{"compound": "amorphous InGaZnO4 (cooled at 270 K/ps)", "system": "Ga atom (with a share of the trapped electrons; neighbours O at 1.85, 1.92 and 1.95 Å; nearest metal In at 2.62 Å; 2.16 Å from the defect) at an O vacancy holding one H (charge -1; as H on metal; the missing O was bonded to 1 In, 1 Ga and 2 Zn; nearest metals Zn at 1.8 Å, In at 2.0 Å, Ga at 2.2 Å, Zn at 2.3 Å and In at 3.4 Å)", "method": "r²SCAN", "remark": "not checked against measurements; a learned potential made the glass; it may ionize in a larger cell; metals trap two of the electrons, and in HSE06 such forms are almost never as stable as charge +1; includes a lasting rearrangement of the glass; without the cell's charged background, about 0.2 eV higher per unit of positive charge; with the core hole its sign may differ", "initial-state Ga 1s binding-energy shift (relative to its element's mean in the defect-free film) [eV]": -0.14, "initial-state Ga 1s binding-energy shift (relative to the same atom without the defect) [eV]": -0.31}
{"compound": "Ga2O3 in the amorphous phase", "system": "Ga atom (bonded to 5 O; 3.24 Å from the defect) at an O vacancy holding one H (charge -1; as H on metal; the missing O was bonded to 4 Ga; nearest metals Ga at 1.2 Å, Ga at 1.5 Å, Ga at 3.2 Å, Ga at 3.4 Å and Ga at 3.4 Å)", "method": "r²SCAN", "remark": "not checked against measurements; a learned potential made the glass; metals trap two of the electrons, and in HSE06 such forms are almost never as stable as charge +1; without the cell's charged background, about 0.2 eV higher per unit of positive charge; with the core hole its sign may differ", "initial-state Ga 1s binding-energy shift (relative to its element's mean in the defect-free film) [eV]": 0.11, "initial-state Ga 1s binding-energy shift (relative to the same atom without the defect) [eV]": -0.04}
{"compound": "In-Ga-Zn oxide (amorphous, 2:1:1 metal atomic ratio)", "system": "Ga atom (bonded to 4 O; 3.46 Å from the defect) at an O vacancy (charge +2; the missing O was bonded to 2 In and 1 Ga; nearest metals In at 2.3 Å, Ga at 2.4 Å, In at 2.4 Å, In at 2.7 Å and Ga at 3.5 Å)", "method": "r²SCAN", "remark": "not checked against measurements; a learned potential made the glass; includes a lasting rearrangement of the glass; without the cell's charged background, about 0.2 eV higher per unit of positive charge; with the core hole its sign may differ", "initial-state Ga 1s binding-energy shift (relative to its element's mean in the defect-free film) [eV]": 0.29, "initial-state Ga 1s binding-energy shift (relative to the same atom without the defect) [eV]": 0.16}
{"compound": "In-Ga-Zn oxide (amorphous, 1:2:1 metal atomic ratio)", "system": "Ga atom (bonded to 4 O; 3.73 Å from the defect) at an O vacancy holding one H (charge +1; as H on metal; the missing O was bonded to 3 In and 1 Ga; nearest metals In at 1.9 Å, In at 2.5 Å, In at 2.6 Å, Ga at 2.7 Å and Zn at 3.0 Å)", "method": "r²SCAN", "remark": "not checked against measurements; a learned potential made the glass; includes a lasting rearrangement of the glass; without the cell's charged background, about 0.2 eV higher per unit of positive charge; with the core hole its sign may differ", "initial-state Ga 1s binding-energy shift (relative to its element's mean in the defect-free film) [eV]": 0.17, "initial-state Ga 1s binding-energy shift (relative to the same atom without the defect) [eV]": 0.47}
{"compound": "In-Ga-Zn oxide (amorphous, 2:3:1 metal atomic ratio)", "system": "Ga atom (bonded to 5 O; to 4 O without the defect; 3.66 Å from the defect) at interstitial H (charge -1; as H on metal; nearest metals Ga at 1.6 Å, Zn at 1.7 Å, Ga at 2.5 Å, Ga at 3.0 Å and In at 3.0 Å)", "method": "r²SCAN", "remark": "not checked against measurements; a learned potential made the glass; usually not the lowest form at this charge; includes a lasting rearrangement of the glass; without the cell's charged background, about 0.2 eV higher per unit of positive charge; with the core hole its sign may differ", "initial-state Ga 1s binding-energy shift (relative to its element's mean in the defect-free film) [eV]": 0.27, "initial-state Ga 1s binding-energy shift (relative to the same atom without the defect) [eV]": 0.08}
{"compound": "In-Ga-Zn oxide (amorphous, 1:3:2 metal atomic ratio)", "system": "Ga atom (with a share of the trapped electrons; neighbours O at 1.83, 1.86 and 1.92 Å; nearest metal Ga at 2.40 Å; 1.61 Å from the defect) at an O vacancy holding one H (charge -1; as H on metal; the missing O was bonded to 3 Ga; nearest metals Ga at 1.6 Å, Ga at 1.8 Å, Ga at 2.1 Å, Ga at 3.4 Å and Ga at 3.6 Å)", "method": "r²SCAN", "remark": "not checked against measurements; a learned potential made the glass; metals trap two of the electrons, and in HSE06 such forms are almost never as stable as charge +1; without the cell's charged background, about 0.2 eV higher per unit of positive charge; with the core hole its sign may differ", "initial-state Ga 1s binding-energy shift (relative to its element's mean in the defect-free film) [eV]": -0.58, "initial-state Ga 1s binding-energy shift (relative to the same atom without the defect) [eV]": -0.19}
{"compound": "a-GaZnO (Ga:Zn = 1:1)", "system": "Ga atom (bonded to 4 O; 3.63 Å from the defect) at interstitial H (charge -1; as a hydroxyl; nearest metals Ga at 2.4 Å, Zn at 2.4 Å, Zn at 2.7 Å, Zn at 3.1 Å and Zn at 3.2 Å)", "method": "r²SCAN", "remark": "not checked against measurements; a learned potential made the glass; metals trap two of the electrons, and in HSE06 such forms are almost never as stable as charge +1; includes a lasting rearrangement of the glass; without the cell's charged background, about 0.2 eV higher per unit of positive charge; with the core hole its sign may differ", "initial-state Ga 1s binding-energy shift (relative to its element's mean in the defect-free film) [eV]": -0.14, "initial-state Ga 1s binding-energy shift (relative to the same atom without the defect) [eV]": -0.23}